Computed values

r²SCAN with semicore states gives an O atom (bonded to 1 In and 3 Zn at 1.96 to 2.22 Å) in amorphous InGaZnO4 quenched at 270 K/ps (defect-free, quenched sample 6) (remark: such values missed their lab check; a learned potential made the glass; the sign means little, as η is near 1) a ¹⁷O NMR quadrupolar coupling parameter C_Q of -3.45 MHz.

transition-state theory on r²SCAN+rVV10 predicts that the reaction MoCp2H2 → MoH(C5H5)2* + H* (MoCp2H2 = bis(cyclopentadienyl)dihydridomolybdenum) at a full inhibitor layer of bis(dimethylamino)dimethylsilane (bound by SiMe2(NMe2)2 → SiC4H12N* + C2H6N*; 1.3 per nm²) on clean W(110) surface (1.48 nm² cell, gas at 10 Pa) (remark: not checked against measurements; assumes that the H is carried off; from a constrained structure, not a true saddle; the inhibitors move aside, over an unknown barrier; the top may be a constrained point on the way into the layer; with estimated vibrations) has a log10(r_net / s⁻¹) per site at 150 °C, competing reactions neglected of -16.2, a log10(r_net / s⁻¹) per site at 250 °C, competing reactions neglected of -13.3 and a log10(r_net / s⁻¹) per site at 350 °C, competing reactions neglected of -11.2.

HSE06 predicts that a boron substitutional on aluminum (BAl) in Al3N4Y (Cm, No. 8) (an ordered alloy, on the 2a site with 4 N neighbours at a mean 1.92 Å, with the pure elements as reservoirs) (remark: not checked against measurements) has an E_form (EF at midgap) of 1.85 eV, a q minimizing the formation energy E_f(q) at EF = Eg/2 above the VBM of 0.00 e, a defect formation energy of the 0 charge state for EF at the valence band edge of 1.85 eV and a defect formation energy of the -1 charge state for EF at the valence band edge of 5.58 eV.

PBEsol on r²SCAN+rVV10 geometries gives rutile-phase TiO2 containing 1 Ba in place of Ti and 2 F in place of O per 16 formula units (lowest arrangement found, stress-free, space group P1, the ideal rutile cell's axes a ≤ b) (remark: this method missed its lab check; the rutile cell is partly reconstructed; the rutile cell can't hold a distortion that may lower it) an a-axis high-frequency permittivity ε∞ of 6.40, an electronic dielectric constant ε∞ along b of 6.34 and a high-frequency relative permittivity parallel to the c axis of 7.44.

r2SCAN gives Cl solute atom at the Σ3 (111) symmetric tilt grain boundary about [1-10] in fcc Cu (one solute atom per 0.66 nm²) (remark: this method missed its lab check) a segregation energy at the most stable site, relative to a substitutional site in bulk Cu (negative = favorable segregation) of 0.01 eV.

optB88-vdW//rev-vdW-DF2 predicts that RhCl(PF3) adsorbed on the Rh(211) surface (remark: the same calculation in rev-vdW-DF2 missed its lab check; some starts fell apart, so it may be short-lived) has a ΔE_form, energy zero set by solid Rh and HCl, HF, PH3 and H2 gases of -4.41 eV.

HSE06 on r²SCAN geometries gives an O atom (bonded to 3 In and 1 Zn at 1.91 to 2.25 Å) in a-In–Ga–Zn–O with cation ratio In:Ga:Zn = 4:2:3 (defect-free, quenched sample 6) (remark: such values missed their lab check; a learned potential made the glass) a ¹⁷O NMR quadrupolar coupling parameter C_Q of 1.99 MHz.

CCSD(T)//ωB97X-D3(BJ) predicts that the electron-induced fragmentation of gas-phase CrI into I⁺, a neutral chromium atom and 2 outgoing electrons (remark: not checked against measurements; includes a large, rough spin-orbit shift) has a thermodynamic threshold energy at 0 K of 12.90 eV.